crystal; space group; theory; ΔE_hull [meV per atom]; volumetric mass density [g/cc]; formation energy with SOC [eV atom⁻¹]
Cr2CuO8Pa; I-4m2; r2SCAN+U; 166; 5.78; -2.186